With HISS, we obtain for the (11-20) face of copper disulfide (CuS2) [R-3m] (thickness t = 12.7 Å) a workfunction of 5.67 eV.

Calculations on Sb substituting for Hf (next to 6 S) in a sheet of TiHf2S5Se (with 16.7% antimony) with r2SCAN (remark: doubtful) yield a workfunction of 6.00 eV.

Calculations on a (10-10)-oriented OsZrAs surface [P-62m] (thickness t = 11.3 Å) with PBEsol yield a workfunction of 3.80 eV.

With LDA, we obtain for a (1 1 0)-oriented Ru3Ti5 surface [P4/mmm] (thickness t = 4.3 Å) a workfunction of 4.02 eV.

Calculations on a (1 0 0)-oriented Sn6In5 surface [C2/m] (thickness t = 9.1 Å) with HSE06 yield a workfunction of 4.15 eV.

With HISS+SOC, we obtain for the (10-10) surface of ScRuSi [P-62m] (11.9 Å film) a workfunction of 4.06 eV.

With PBEsol, we obtain for a (0 0 1)-oriented Ni7Pt5 surface [C2/m] (thickness t = 5.5 Å) a workfunction of 5.23 eV.

Calculations on a (1 0 0)-oriented AgW7 surface [Cmmm] (thickness t = 7.9 Å) with HSE06 yield a workfunction of 4.17 eV.

With HSE03, we obtain for a (0 1 0)-oriented PdMn2Sc3Ge3 surface [Amm2] (thickness t = 11.3 Å) (remark: not the ground state; doubtful) a workfunction of 3.49 eV.

With HSE12, we obtain for a (1 1 0)-oriented In3Zr5 surface [Fmmm] (thickness t = 10.2 Å) a workfunction of 4.15 eV.

Calculations on a (1 0 0)-oriented UPS surface [P4/nmm] (thickness t = 3.7 Å) with r2SCAN yield a workfunction of 4.54 eV.

With PBEsol, we obtain for the (110) surface of CaMgAuAl [C2/m] (8.1 Å film) a workfunction of 3.98 eV.